DFT results

With HSE06 hybrid DFT, we obtain for Hf2Zr5TiC4N4 [C2/m] a calculated E_gap of 0.00 eV. With HSE06 hybrid DFT, we obtain for a selenium-on-phosphorus substitution in Ba8Pd3P [R-3m, No. 166] (1/4 substitution) a substitutional energy of -1.52 eV. With AM05, we obtain for an yttrium-on-hafnium substitution (12-fold site) in Hf5Te4 [I4/m, No. 87] (dopant: Y, 20%) a near-Fermi-level density of states (DOS, window half-width ≈ 0.4 eV) of 0.732 states/eV per atom. With DFT-LDA, we obtain for a scandium-on-mercury substitution in HgTe [F-43m, No. 216] (1/16 substitution) a calculated HOMO-LUMO energy gap ΔEHL of 0.000 eV. With r2SCAN meta-GGA, we obtain for a (010) slab of Rh6NiAl5 [Cmmm, No. 65] (18.8 Å thick layer) a magnetic moment of 0.15 μB/atom. Calculations on Ga substituting for Bi (site 1 of 2) in BiTaO4 [P-1] (1 in 4) with HSE06 hybrid DFT yield a lattice parameter a of 5.536 Å, a length of lattice vector b of 7.733 Å, a cell parameter along the c axis of 7.672 Å, a ⟨d⟩ from the doped site to its 7 NNs of 2.374 Å and an atomic volume change ΔΩ/Ω0 of -2.504 %. Calculations on a (11-20) slab of SrMg5P4 [P-3m1, No. 164] (4.2 Å thick layer) with r2SCAN+D3(BJ)-ATM yield a calculated lowest direct bandgap of 1.764 eV. With r2SCAN meta-GGA, we obtain for a (100) slab of ordered ZnS0.8Se0.2 [I-4m2, No. 119] (7.7 Å thick layer) an EA of 3.37 eV. With DFT (PBEsol), we obtain for a beryllium-on-oxygen substitution (site 1 of 3) in gamma-Ti3O5 (1/20 substitution) a substitutional energy of 5.75 eV. With optB88-vdW, we obtain for La2Ir2AlGa2 [Cm, No. 8] a ΔHf of -0.71 eV/atom. With HSE06 hybrid DFT, we obtain for a neutral In vacancy in CsInBr2 [C2/c] (32-atom cell, from the pure elements) (remark: doubtful: it includes the strain energy of another functional's geometry) a formation energy E_f of 0.98 eV. Calculations on a phosphorus-on-antimony substitution (site 1 of 3) in Au5Sb3 [Pmm2, No. 25] (1/12 substitution) with HSE06 hybrid DFT yield a substitutional energy of 0.05 eV. With DFT-LDA, we obtain for BaCu2Sb2 [P4/nmm] (remark: doubtful: it includes the strain energy of another functional's geometry) a ΔHf of -0.50 eV/atom. With DFT (PBEsol), we obtain for the (100) surface of MgGa2SiAs4 [I-42m] (14.4 Å film) an electron work function of 4.22 eV. Calculations on a (010) slab of CrCo2 [Cmcm, No. 63] (6.4 Å thick layer) with DFT (PBEsol) yield an E_surf of 3.46 J/m^2. Calculations on a neutral Ni vacancy (7-fold site) in SrCaNi4Sn2 [P-6m2] (32-atom cell) with TASK yield a near-Fermi-level density of states (DOS, window half-width ≈ 0.4 eV) of 0.579 states/eV per atom.